DFT results

crystal & space group & case & method & remark & result & expt. \\
\hline
NaZnAs & P4/nmm & - & r2SCAN meta-GGA & - & net magnetic moment 0.0 μB per atom & - \\
L12 lanthanum tristannide & - & - & r2SCAN meta-GGA & - & plasma energy in r2SCAN 7.21 eV; resistivity at 300 K of a square wire 8 nm wide in r2SCAN 39.3 μΩ cm; phonon-limited resistivity at 77 K by Ziman's formula 6.01 μΩ cm; rise of the phonon-limited resistivity with temperature at 300 K in r2SCAN 0.34 % per K; Drude lifetime of the electrons at 300 K in r2SCAN 3.5 fs; ratio of the highest to the lowest resistivity by direction in r2SCAN 1 & - \\
tetragonal NaMgPt2 & P4/mmm & - & GGA-PBEsol & - & resistivity at 300 K 4 μΩ cm & - \\
tetragonal SmOBr (samarium oxybromide) & P4/nmm & temperature: 300 & Boltzmann equation in r2SCAN+rVV10 & - & mean lattice thermal conductivity at 300 K by the Boltzmann equation in r2SCAN 6.54 W/(m K); lattice thermal conductivity in its worst direction at 300 K by the Boltzmann equation in r2SCAN 1.45 W/(m K); ratio of the lattice thermal conductivity in r2SCAN with dispersion forces at 300 K in the best direction to that in the worst 6.3; mean width of the phonons, as a share of their frequency, in r2SCAN with dispersion forces at 300 K 1.5 %; share of the lattice thermal conductivity that is tunnelling between modes at 300 K by the Boltzmann equation in r2SCAN 2 % & - \\
orthorhombic KVOF4 & Pna2_1 & - & r2SCAN meta-GGA & - & formation energy -3.0 eV per atom & - \\
β-PtI2 & P21/c & - & r2SCAN+D4 & - & formation energy -0.2 eV per atom & PtI2 (phase not stated): formation enthalpy -16.7 kJ/mol (298 K) \\
hexagonal AgZrS2 & P6_3/mmc & - & r2SCAN meta-GGA & - & net magnetic moment 0.0 μB per atom & - \\
rhombohedral indium zinc sulfide & - & - & r2SCAN+rVV10 & - & holes' distance to the next band at their edge 0.00 eV; electrons' least distance to the next band, among the states near their edge 1.41 eV; holes' least distance to the next band, among the states near their edge 0.00 eV; distance from the electrons' edge to the other spin's 0.00 eV; distance from the holes' edge to the other spin's 0.00 eV; mean hole mass within the layers 0.54 mₑ & - \\
orthorhombic LiBiO2 & Ibam & - & r2SCAN+D4 & - & mean electron effective mass 0.33 electron masses & - \\
TlScTe2 & R-3m & temperature: 600, bands: hse06 & Boltzmann transport at a constant relaxation time (r2SCAN's bands fitted to HSE06's, with spin-orbit coupling) & - & Seebeck coefficient without doping at 600 K 136 μV/K & - \\
orthorhombic ZnBe2Br6 & Pmm2 & - & r2SCAN+rVV10 & - & volume 25 Å³ per atom & - \\
CsTaO3 & R3m & - & r2SCAN meta-GGA & without LO-TO splitting & highest zone-center phonon frequency 610 cm⁻¹ & - \\
hexagonal Ba2AcAu3Si3 & P-6m2 & - & r2SCAN meta-GGA & - & volume 27 Å³ per atom & - \\
orthorhombic K2CdO2 & Pbcn & - & an independent-particle absorption spectrum (r2SCAN, shifted to HSE06's gap) & - & birefringence at 589 nm 0.130; refractive index at 589 nm 1.89; computed height of the onset of absorption above the band gap 0.11 eV & - \\
LiCdSb & P63mc & - & HSE06 hybrid DFT & - & computed least direct gap 0.70 eV & - \\
KLi2As & Pmmn & gap: HSE06, wavelength: 589, thickness: 500 & PBE with independent particles and HSE06's gap & - & electronic permittivity by independent particles 6.25 & - \\